AlN (space group P63mc) doped with 1.3×10²¹ cm⁻³ Ga (2.78% of the Al sublattice), periodic array of neutral dopants, at the undoped r2SCAN lattice, no spin-orbit coupling / r²SCAN (remark: the same calculation in HSE06 missed its lab check) / calculated Δ(EC − EV) on doping for the host-like band edges -0.079 eV
RhAl (Pm-3m), Os migration by the vacancy mechanism, starting from Os on Al's site and a vacancy of Al, whose lowest pair has Os moved to Rh's site / optB86b-vdW on r²SCAN geometries (remark: not checked against measurements; the host rearranges differently round the pair and the lone vacancy) / impurity–vacancy binding energy (positive if attractive) 0.69 eV
Ga-Zn-O in the amorphous phase (Ga:Zn at. ratio 1:5), O atom (bonded to 4 Zn at 1.92 to 2.07 Å), defect-free, quenched sample 6 / r²SCAN (remark: such values missed their lab check; a learned potential made the glass) / oxygen-17 quadrupolar coupling C_Q 2.81 MHz / asymmetry ηQ of the quadrupole coupling tensor 0.48
gas-phase dissociative ionization e⁻ + In(NH2)(NHtBu)2 → In(NHtBu)2⁺ + NH2 + 2 e⁻ / r²SCAN-D4//ωB97X-D3(BJ) (remark: not checked against measurements) / reaction threshold energy from thermochemistry at 0 K 8.74 eV
Ga_Si near the Si₃N₄/GaN polar-face interfaces, 0.8 Å into the amorphous Si3N4 from interface 2, the N face, (000-1), of GaN against Si3N4, at a site bonded to 4 N / HSE06 (remark: one site in one model) / net spin polarization N↑ − N↓ in charge state 0 1 μB / distance from the Ga atom to its nearest bonded neighbor, N, in the 0 charge state 1.814 angstrom / IAO charge of the Ga atom, charge state 0 0.84 e / max. Hirshfeld spin per atom (N, q = 0) 0.69 μB
gas-phase ligand exchange between SnH(CH₃)₃ and BH₃ to form SnH₂(CH₃)₂ and BH₂CH₃ / transition-state theory with Eckart tunneling on PBE0-D3(BJ)//ωB97X-D3(BJ) (remark: not checked against measurements) / log10 of the bimolecular rate constant in cm³/(molecule·s) at 100 °C (high-pressure limit) -15.4 / log10 of the bimolecular rate constant in cm³/(molecule·s) at 200 °C (high-pressure limit) -14.9 / log10 of the bimolecular rate constant in cm³/(molecule·s) at 300 °C (high-pressure limit) -14.5 / log10 of the bimolecular rate constant in cm³/(molecule·s) at 400 °C (high-pressure limit) -14.3
gaseous WOCl4(py), name: tetrachlorooxo(pyridine)tungsten / G0W0@ωB97X-D3(BJ)//ωB97X-D3(BJ) (remark: not checked against measurements) / negative of the energy of occupied level 1 relative to vacuum, counted from the highest, degenerate levels grouped 10.4 eV / negative of the energy of occupied level 2 relative to vacuum, counted from the highest, degenerate levels grouped 10.6 eV / negative of the energy of occupied level 3 relative to vacuum, counted from the highest, degenerate levels grouped 11.0 eV / negative of the energy of occupied level 4 relative to vacuum, counted from the highest, degenerate levels grouped 11.2 eV / negative of the energy of occupied level 5 relative to vacuum, counted from the highest, degenerate levels grouped 11.3 eV / negative of the energy of occupied level 6 relative to vacuum, counted from the highest, degenerate levels grouped 11.3 eV
m-WO₃(001)-supported Mo_3 cluster (bare support), lowest form found, unreacted with the surface / rev-vdW-DF2 (remark: the same calculation in r2SCAN+rVV10 missed its lab check; may include a change of the surface itself; an atom lies within the surface; rests on an intact structure that is metastable against reacting with the surface; a cluster reacted with the surface in this method) / formation energy per atom with respect to bulk metal 1.70 eV / per-atom atomisation energy of the adsorbed cluster into gas-phase atoms, leaving the clean slab 5.06 eV
MgZnO₂ (Pmc21) with 6.25% of the Mg sites occupied by Ce (1.3×10²¹ cm⁻³), ordered alloy, periodic array of neutral dopants, at the undoped r2SCAN lattice, no spin-orbit coupling / r²SCAN (remark: the same calculation in HSE06 missed its lab check; dopant states pin the Fermi level, so the carrier count is an estimate) / Fermi level position with respect to the valence band edge (EF − Ev) 3.651 eV / blue shift of the absorption edge 1.006 eV / electron conductivity effective mass 0.522 m_0 / intraband plasma frequency 1.72 eV
C migration at Mo(100) (toward the bulk), 1.3 C atoms/nm², from its most stable site on the surface to that up to 2.15 Å deep / rev-vdW-DF2 + harmonic transition-state theory (remark: this method missed its lab check) / lg(k/s⁻¹) at 200 °C -27.6 / lg(k/s⁻¹) at 300 °C -20.5 / lg(k/s⁻¹) at 400 °C -15.5
polar orthorhombic hafnium(IV) oxide (Pca2₁), Al substitutional on Hf complexed with a N substitutional on O, charge +3, spin 1/2, on the O site with 3 Hf at a mean 2.10 Å, about C1 symmetry, nucleus: O with 1 Al at 1.89 Å and 3 Hf at 2.15 to 2.26 Å, 2.59 Å from the atom with the most spin / r²SCAN on HSE06 geometries (remark: the electron may be partly the host's own; in a test radical the isotropic part was over 25% off the all-electron value) / ¹⁷O hyperfine coupling (Axx + Ayy + Azz)/3 -1.20 MHz / axial component of the ¹⁷O hyperfine tensor, (A∥ − A_iso)/2 -2.31 MHz
alpha-Al2O3 (R-3c), Ga on Al's site next to Ga on Al's site, charge -1, spin 1/2, about C1 symmetry, nucleus: Al with 6 O at 1.80 to 1.99 Å, 3.72 Å from the atom with the most spin / r²SCAN on HSE06 geometries (remark: this charge is never the stable one) / e²qQ/h of ²⁷Al -4.80 MHz / net spin within the atom's Voronoi cell 0.003 electrons
gaseous IrCp, name: (cyclopentadienyl)iridium / binary-encounter-Bethe (BEB) theory on G0W0 levels//ωB97X-D3(BJ) (remark: not checked against measurements) / k_ion (Maxwellian electrons, kBT = 2 eV) 2.3e-15 m³/s / k_ion (Maxwellian electrons, kBT = 3 eV) 1.1e-14 m³/s / k_ion (Maxwellian electrons, kBT = 5 eV) 4.9e-14 m³/s / k_ion (Maxwellian electrons, kBT = 10 eV) 1.9e-13 m³/s
quartz-type germanium(IV) oxide, Hf substitutional on Ge complexed with a N substitutional on O, charge +1, spin 1, about C1 symmetry, nucleus: Ge with 3 O at 1.73 Å and 1 N at 1.90 Å, 1.9 Å from the atom with the most spin / HSE06 (remark: the isotropic part lacks core polarization) / ⁷³Ge hyperfine principal value A1 (ordered by increasing magnitude) 15.5 MHz / germanium-73 hyperfine tensor eigenvalue with the middle absolute value 15.8 MHz / ⁷³Ge principal hyperfine coupling constant (largest in magnitude) 17.4 MHz
2H-moly disulfide (P6₃/mmc), N substitutional on S complexed with a Nb substitutional on Mo, 2H polytype, at the measured lattice, charge -1, Cs symmetry, local vibrational mode: the 3rd highest of 4 / r²SCAN / Δω_harm (¹⁴N → ¹⁵N at the defect N) -16.7 1/cm
silicon carbodiimide nitride (Aea2), Fe interstitial / DD-RSH-CAM (remark: a lower state may be missing; less sure for a partly filled d or f shell; this method missed its lab check) / (+2/+1) double donor level above the valence band 3.78 eV / (+2/+1) double donor level below the conduction band 3.68 eV / (+1/−1) transition level above the valence band 4.79 eV / (+1/−1) transition level below the conduction band 2.66 eV